DFT results

PBE predicts that ZnWO₃ in C2/m has an average distance from the W site to its 6 nearest neighbors of 2.069 Å.